First-principles data

We ran PET-OMat-S (machine-learned potential) on K2Na2SeTe (P4mm) and found that its mean atomic volume is 33 A^3/atom.
We ran HSE06 on ordered Mg₀.₂Cd₀.₈S₀.₄Se₀.₆ (R3m) (-1.5% [0001] uniaxial strain) and found that its mean atomic volume is 27 A^3/atom.
We ran LDA on Bi₂Ni₂LaMg (P-3m1) and found that its mean atomic volume is 21 A^3/atom.
We ran PBEsol on Fr4ZnSb2 (R-3m) and found that its mean atomic volume is 52 A^3/atom.
When Sn₂Cu₃S₂ (R-3m) is calculated with r²SCAN+D3(BJ), the mean atomic volume is 17 A^3/atom.
We ran r2SCAN on Ba3CaAu (Pm-3m) and found that its mean atomic volume is 54 A^3/atom.
We ran PET-OMAD-S (machine-learned potential) on ZrScN (P-6m2) and found that its mean atomic volume is 16 A^3/atom.
We ran r2SCAN on ZnCaO₂ (R-3m) and found that its mean atomic volume is 16 A^3/atom.
When Lu2Hf2O5Se2 (I4/mmm) is calculated with MACE-MPA-0 (machine-learned potential), the mean atomic volume is 17 A^3/atom.
When HfCdAg₂Se₂Te₂ (Fmm2) is calculated with MACE-MPA-0 (machine-learned potential), the mean atomic volume is 32 A^3/atom.
When Ni2AuGa (Fm-3m) is calculated with r2SCAN, the mean atomic volume is 13 A^3/atom.
We ran r²SCAN+D3(BJ) on ordered ScSi₀.₅Ge₀.₅S₃ (R3) and found that its mean atomic volume is 21 A^3/atom.
We ran r²SCAN+SOC on IrSbP (P21/c) and found that its mean atomic volume is 19 A^3/atom.
When GaAu₂Sb (R-3m) is calculated with PET-OMAD-S (machine-learned potential) (remark: doubtful: it relaxed to a cell whose proportions differ from the given one's by over 8%), the mean atomic volume is 20 A^3/atom.
When GaNi₄Ta (F-43m) is calculated with PET-OMat-S (machine-learned potential), the mean atomic volume is 12 A^3/atom.
When ordered In₀.₇₅Al₀.₂₅P₀.₇₅Sb₀.₂₅ (R3m) is calculated with vdW-DF2, the mean atomic volume is 29 A^3/atom.